Calculated properties

Th2FeSi3 [P6/mmm]; r²SCAN+rVV10; net magnetic moment 0.00 μB per atom
NaWO2N [I4cm]; r²SCAN+rVV10; net magnetic moment 0.00 μB per atom
RhTe [Fm-3m]; r²SCAN; net magnetic moment 0.00 μB per atom
Lu2BiSbO6 [R3]; r²SCAN+D4; net magnetic moment 0.00 μB per atom
Th2BP [R-3m]; r²SCAN; net magnetic moment 0.00 μB per atom
Mg3N2 [R-3c]; r²SCAN; net magnetic moment 0.00 μB per atom
Li2RhH3 [I4/mmm]; r²SCAN+rVV10; net magnetic moment 0.00 μB per atom
LiAgBr2 [I4_1/amd]; r²SCAN+rVV10; net magnetic moment 0.00 μB per atom